[PBE0-D3(BJ)] gas-phase reaction TaCl4(Me-amd) → TaCl4 + Me-amd, Me-amd: N,N'-dimethylacetamidinato: shortest Ta-N distance to the leaving ligand in the reactant = 2.117 Å, longest Ta–N distance to the leaving group in the reactant = 2.120 Å, Wiberg-Mayer bond order to the leaving group (total) = 1.24, total Bader charge of the departing ligand in the reactant complex = -0.39 e, electronic dissociation energy to unrelaxed fragments = 528 kJ/mol